Calculated properties

| Compound | System | Method | Remark | Result |
|---|---|---|---|---|
| C on O's site with added H near the interface of amorphous Al2O3 on bixbyite In2O3(001) | 0.4 Å into the amorphous Al2O3 from interface 1 | HSE06 | one site in one model; this method missed its lab check | isotropic C1̄3 hyperfine coupling of the atom with the largest spin density, charge state +2 46.1 MHz |
| N on Si's site with added H near the interface of nitrided SiO2 on 4H-SiC(11-20) | 2.3 Å into the 4H-SiC from interface 1 | HSE06 | one site in one model; this method missed its lab check | isotropic C1̄3 hyperfine coupling of the atom with the largest spin density, charge state -1 153.6 MHz |